According to r2SCAN, MgHf in R-3m has a colour CIELAB (L*) of 84, a colour CIELAB (a*) of -6, a colour CIELAB (b*) of 0.00 and a colour CIELAB (C*) of 6. At the r2SCAN level, lithium cerium gallium sulfide (LiCe2GaS5) in Cmc21 shows a mean Bader charge (Li) of 0.90 e, a mean Bader charge (Ce) of 1.90 e, a mean Bader charge (Ga) of 1.30 e and a mean Bader charge (S) of -1.20 e. According to r2SCAN, zirconium palladium antimonide (ZrPd6Sb) in P4/mmm has a states at Fermi level with spin-orbit coupling of 0.49 per eV per atom. At the r2SCAN+rVV10 shifted to the HSE06 gap level, BaSr2Sb2 in P-3m1 shows a calculated onset above band gap of 0.48 eV, an onset of direct absorption at 10 per μm of 2.36 eV, a direct absorption at 589 nm of 0.00 per μm and an efficiency of an ideal solar cell 0.5 μm thick by direct absorption of 14.5 %. At the r2SCAN level, CuFeIn2Ir2Ti2 in P-4m2 shows a largest spin moment within a sphere of 2.60 μB. According to r2SCAN+rVV10, molybdenum(IV) telluride in P-6m2 has a mean Bader basin volume (Mo) of 16.1 Å³ and a mean Bader basin volume (Te) of 31.8 Å³. According to r2SCAN, BC3V6 in P21/m has a calculated band gap of 0.00 eV. At the r2SCAN level, Ag2CuSb in P4/mmm shows a resistivity times mean free path along worst axis of 11.5 ×10⁻¹⁶ Ω m². At the r2SCAN level, the Ba-Ag-Sn compound BaAg6Sn2 in P4/mmm shows a states at the Fermi level of 0.29 per eV per atom. At the HSE06 level, ZrSiO4 in I41/amd shows a calculated least direct gap of 6.73 eV and a calculated band gap with spin-orbit coupling of 6.45 eV. Experiment gives it a band gap of 6.5 eV (body-centred tetragonal, approximate). At the r2SCAN level, AuHfNi2Zn3Zr2 in Amm2 shows a volume of 16.2 Å³ per atom. At the r2SCAN+rVV10 level, the Ba-Ga-Bi compound BaGaBi2 in P4/mmm shows a reflectance (450 nm) of 69 %, a reflectance (550 nm) of 71 %, a reflectance (633 nm) of 72 % and a reflectance (650 nm) of 72 %. At the r2SCAN+rVV10 shifted to the HSE06 gap level, C15H14ClN in Cc shows an onset of direct absorption at 1 per μm of 3.42 eV, a calculated onset above band gap of 0.03 eV, an onset of direct absorption at 10 per μm of 3.46 eV, a direct absorption at 589 nm of 0.00 per μm and an efficiency of an ideal solar cell 0.5 μm thick by direct absorption of 1.4 %. At the r2SCAN level, terbium iridium germanide (Tb2Ir3Ge5) in Ibam shows a resistivity times mean free path along worst axis of 34.4 ×10⁻¹⁶ Ω m². According to r2SCAN, lithium barium aluminum germanide (LiBa2AlGe2) in Ibam has a permittivity at 633 nm (ε1) of 15 and a permittivity at 633 nm (ε2) of 17. At the r2SCAN level, lithium silver platinum oxide (LiAg3Pt2O6) in C2/m shows a field gradient Vzz (Li) of 0.015 ×10²¹ V/m², a field gradient's asymmetry (Li) of 0.15, a quadrupole coupling size (Li) of 0.014 MHz and a highest NQR line (Li) of 0.007 MHz. At the r2SCAN+rVV10 level, F4H7N in R3c shows a shear modulus of 7.7 GPa, a Young's modulus of 20.5 GPa, a Poisson ratio of 0.34, a density of 1.66 g/cm³, a hydrostatic bulk modulus of 19.9 GPa and a universal anisotropy index of 1.8. According to r2SCAN, Ca2O8P2Sr in R-3m has an elastic constant (C11) of 168 GPa, an elastic constant (C12) of 71.2 GPa, an elastic constant (C13) of 64.7 GPa, an elastic constant (C33) of 227 GPa, an elastic constant (C44) of 36.6 GPa and an elastic constant (C14) of -10.5 GPa. At the r2SCAN+U level, uranium americium oxide (U2Am3O10) in C2/m shows an electrons per atom (filled shells, U 6d) of 1.5, a band centre from the Fermi level (filled shells, U 6d) of -5.16 eV, an electrons per atom (filled shells, U 5f) of 2.5, a band centre from the Fermi level (filled shells, U 5f) of -2.49 eV, an electrons per atom (filled shells, Am 6d) of 1.2 and a band centre from the Fermi level (filled shells, Am 6d) of -4.65 eV. According to r2SCAN, the Zr-Nb-Co compound Zr3NbCo8 in R3m has a resistivity times mean free path along worst axis of 23.5 ×10⁻¹⁶ Ω m² and a spin polarisation of current of 20 %. According to r2SCAN, the Hf-Mn-Ru-Pt compound HfMnRuPt in F-43m has a states at Fermi level with spin-orbit coupling of 0.20 per eV per atom and a cohesive energy with spin-orbit coupling of 5.85 eV/atom. According to r2SCAN, sodium platinum rhodium selenide (Na2PtRh2Se6) in C2/m has an energy above hull of 11 meV/atom, a cohesive energy of 3.81 eV/atom, a density of 6.21 g/cm³ and a formation energy with spin-orbit coupling of -0.731 eV/atom. According to r2SCAN, lanthanum yttrium aluminum carbide (LaY2AlC) in P4/mmm has a resistivity times mean free path along worst axis of 108 ×10⁻¹⁶ Ω m². According to r2SCAN, the Y-Sc-Cu compound YScCu2 in P4/mmm has a volume of 18.9 Å³ per atom.